At the r2SCAN+rVV10 level, La$_2$Pd$_2$O$_5$ (110) [P4$_2$/m]/Ta$_2$O$_5$ (100) [C2/c] shows a work of separation (WoS) of 1.61 J/m2, a shortest distance across the interface of 1.90 Å and an interface dipole Δ of -2.64 eV.

At the r2SCAN+rVV10 with HSE06 band edges level, a ZrTe (10-10) [P-6m2] contact on ZnAl$_2$Te$_4$ (100) [I-4] (remark: this method failed a lab check: a barrier's change between two metals on one substrate) shows a Schottky barrier to the conduction band of 0.61 eV and a Schottky barrier to the valence band of 1.58 eV.

According to r2SCAN+rVV10, the Ca (110)/LaCrO3 (100) interface (remark: this method failed a lab check: work of separation) has a work of separation (WoS) of 2.37 J/m2.

At the r2SCAN with HSE06 band edges level, the YCu$_5$/ZnO (10-10) interface (remark: this method failed its lab check) shows a Schottky barrier to the conduction band of -0.43 eV and a Schottky barrier to the valence band of 2.93 eV.

According to r2SCAN+rVV10, KHoS$_2$ (10-14) [R-3m]/Ta$_2$O$_5$ (100) [C2/c] has a work of separation (WoS) of 0.70 J/m2, a shortest distance across the interface of 2.34 Å and an interface dipole Δ of -0.82 eV.

At the r2SCAN level, Se_As substitutional defect at the interface between TiN(001) and In$_{0.5}$Ga$_{0.5}$As(001) (1.44×10¹⁴ per cm²) (remark: the Fermi level reaches a band edge; an idealized interface; this method failed its lab check on Si and Ge) shows a dopant-induced shift of the electron Schottky barrier of 0.19 eV.

According to r2SCAN+rVV10, Bi$_3$Se$_4$ (0001) [R-3m]/Ga$_2$O$_3$ (0001) [R-3c] (remark: this method failed a lab check: work of separation) has a work of separation (WoS) of 0.40 J/m2.

According to r2SCAN+rVV10, ML MoS$_2$ on an Y (0001) electrode has a work of separation without relaxation of 1.954 J/m2, an out-of-plane spacing between the 2D layer and the electrode of 2.296 Å, a contact work function of 3.345 eV and a vacuum-level shift ΔE$_{vac}$ upon sheet adsorption of 1.383 eV.

According to r2SCAN with HSE06 band edges, the TaB/c-BN (110) interface (remark: this method failed its lab check) has a Schottky barrier to the conduction band of 3.16 eV and a Schottky barrier to the valence band of 2.62 eV.

At the r2SCAN+rVV10 with HSE06 band edges level, Zn(0001) on Y2SiO5(−111) (X2 oxyorthosilicate structure) shows a Schottky barrier to the conduction band of 2.86 eV.

At the HSE06+SOC level, In0.25Al0.75P/In0.0625Ga0.9375As on GaAs(001) shows a conduction-band offset (In$_{0.0625}$Ga$_{0.9375}$As minus In$_{0.25}$Al$_{0.75}$P) of -0.002 eV, a valence-band offset (In$_{0.25}$Al$_{0.75}$P minus In$_{0.0625}$Ga$_{0.9375}$As) of -0.856 eV, a calculated energy gap of In$_{0.25}$Al$_{0.75}$P of 2.049 eV and a calculated energy gap of In$_{0.0625}$Ga$_{0.9375}$As of 1.191 eV.

According to r2SCAN+rVV10, the Al$_3$Sc (111)/layered boron nitride-type BN (0001) interface has a vertical distance across the interface of 3.75 Å.